| formula | case | method | remark | result |
|---|---|---|---|---|
| dried amorphous SiO2, with strained, exposed Si and 1.4 free OH per nm² | reaction O-H* + Si2Cl6 → O-Si(SiCl3)Cl2* + HCl (first ligand exchange; SiCl3 = trichlorosilyl), 1.45 nm² cell | RPBE//r2SCAN+rVV10 | r2SCAN+rVV10 missed its lab check on barriers; may bind too strongly, as part of the slab is held; one patch of a glass that a learned potential made | E(TS) − E(adsorbed reactants) 0.96 eV |
| Ge(111) surface with each topmost Ge atom bonded to one F atom | etch step H(g) → H (on the site's neighbour Ge), with the surface's Ge-Ge parted (the first reaction of H• near the Ge-Ge back bond of (*Ge)2GeF2; once the site has reacted with 1 F2), in-plane cell area of 1.25 nm² | r2SCAN+rVV10 | this method missed its lab check on barriers; an adsorbed atom starts beneath the surface; another bond may react more easily; no saddle was found; semilocal DFT tends to lower or remove radicals' barriers | forward barrier from the starting geometry of the path 0.00 eV |